Calculated properties

Calculations on TiSi2-type Al2Ru (uniaxial strain ε = -1.5% along [010]) with DFT-PBEsol (remark: without LO-TO splitting) yield a highest zone-center phonon frequency of 468 cm-1.
With r2SCAN+D3(BJ), we obtain for Sn4TiS4Se6 in P3m1 a lattice constant a of 3.714 Å, a lattice constant c of 30.38 Å, a density of 5.147 g/cm³, a mean distance to the nearest neighbour of 2.610 Å, a shortest distance from Sn to its first shell of neighbours of 2.588 Å and a longest distance from Sn to its first shell of neighbours of 2.681 Å.
Calculations on AgTi4 in I4/mmm with DFT-PBEsol yield a phonon-limited resistivity at 300 K of 86 μΩ cm.
Calculations on Cd4Se7Zn3 in R3m with DFT-HSE06 yield a calculated band gap of 1.6 eV.
With LAK, we obtain for CuIrMg4Sn2 in P-6m2 a density of states within about 0.2 eV of the Fermi level of 0.228 states/eV per atom.
With PET-MAD-S 1.6 (machine-learned potential), we obtain for AgF6HfRb in P312 a shear modulus (Hill average) of 7.50 GPa, a Young's modulus (Hill average) of 20.43 GPa, an elastic constant C11 of 42.03 GPa, an elastic constant C12 of 31.92 GPa, an elastic constant C13 of 16.81 GPa and an elastic constant C33 of 24.70 GPa.
Calculations on Ba3Hf2ZrO9 in P-3m1 with DFT-HSE06 yield a formation energy of -3.4 eV/atom.
With DFT-r2SCAN, we obtain for BaSb2SrZn in Cmc21 a hole mass (harmonic mean over directions) of 0.235 m_e.